| Compound | Space group | Method | Result |
|---|---|---|---|
| potassium tantalum arsenide (K6TaAs4) | P63mc | r2SCAN+rVV10 | V_zz(Ta) 2.22 ×10²¹ V/m²; EFG asymmetry (Ta) 0.00; absolute value of eQV_zz/h at the tantalum nucleus 171 MHz; maximum tantalum nuclear quadrupole resonance (NQR) frequency 36.5 MHz |
| Mg3Rh2In | Cmmm | DFT (r2SCAN) | V_zz(Rh) -1.64 ×10²¹ V/m²; EFG asymmetry (Rh) 0.81; V_zz(In) -13.5 ×10²¹ V/m²; EFG asymmetry (In) 0.50; absolute value of eQV_zz/h at the indium nucleus 252 MHz; maximum indium nuclear quadrupole resonance (NQR) frequency 41.2 MHz |
| manganese tin telluride (MnSnTe2) | R-3m | r2SCAN+rVV10 | V_zz(Mn) 0.26 ×10²¹ V/m²; EFG asymmetry (Mn) 0.00; absolute value of eQV_zz/h at the manganese nucleus 2.09 MHz; maximum manganese nuclear quadrupole resonance (NQR) frequency 0.627 MHz; V_zz(Sn) -0.20 ×10²¹ V/m²; EFG asymmetry (Sn) 0.00 |
| lanthanum yttrium phosphide (LaY3P4) | Cmmm | DFT (r2SCAN) | V_zz(La) 0.10 ×10²¹ V/m²; EFG asymmetry (La) 0.40; absolute value of eQV_zz/h at the lanthanum nucleus 0.476 MHz; maximum lanthanum nuclear quadrupole resonance (NQR) frequency 0.100 MHz |
| ScPdGe | P-62m | DFT (r2SCAN) | V_zz(Sc) 0.51 ×10²¹ V/m²; EFG asymmetry (Sc) 1; absolute value of eQV_zz/h at the scandium nucleus 2.70 MHz; maximum scandium nuclear quadrupole resonance (NQR) frequency 0.516 MHz |
| Cs2RbKBr4 | P2/m | r2SCAN+rVV10 | V_zz(Rb) 1.39 ×10²¹ V/m²; EFG asymmetry (Rb) 0.39; absolute value of eQV_zz/h at the rubidium nucleus 4.50 MHz; maximum rubidium nuclear quadrupole resonance (NQR) frequency 2.31 MHz; V_zz(K) 0.41 ×10²¹ V/m²; EFG asymmetry (K) 0.32 |
| (NH4)2Si(NH3)S3·2NH3 | P-1 | r2SCAN+rVV10 | V_zz(Si) 4.14 ×10²¹ V/m²; EFG asymmetry (Si) 0.37 |
| HfCr2CP | Cmcm | DFT (r2SCAN) | V_zz(Hf) 11.8 ×10²¹ V/m²; EFG asymmetry (Hf) 0.06; absolute value of eQV_zz/h at the hafnium nucleus 963 MHz; maximum hafnium nuclear quadrupole resonance (NQR) frequency 206 MHz; V_zz(Cr) -2.76 ×10²¹ V/m²; EFG asymmetry (Cr) 0.65 |
| neodymium iron silicide (NdFeSi2) | Cmcm | DFT (r2SCAN) | V_zz(Fe) -1.15 ×10²¹ V/m²; EFG asymmetry (Fe) 0.38 |
| Y2ScIn | Imm2 | DFT (r2SCAN) | V_zz(Sc) 2.95 ×10²¹ V/m²; EFG asymmetry (Sc) 0.03; absolute value of eQV_zz/h at the scandium nucleus 15.7 MHz; maximum scandium nuclear quadrupole resonance (NQR) frequency 3.36 MHz; V_zz(In) 2.08 ×10²¹ V/m²; EFG asymmetry (In) 0.99 |
| TiNi4Rh intermetallic | F-43m | DFT (r2SCAN) | V_zz(Ti) 0.00 ×10²¹ V/m²; V_zz(Ni) 0.93 ×10²¹ V/m²; EFG asymmetry (Ni) 0.00; absolute value of eQV_zz/h at the nickel nucleus 3.65 MHz; maximum nickel nuclear quadrupole resonance (NQR) frequency 1.82 MHz; V_zz(Rh) 0.00 ×10²¹ V/m² |
| Cs4AgAuF | P21/m | DFT (r2SCAN) | V_zz(Ag) 1.73 ×10²¹ V/m²; EFG asymmetry (Ag) 0.32; V_zz(F) 0.23 ×10²¹ V/m²; EFG asymmetry (F) 0.33 |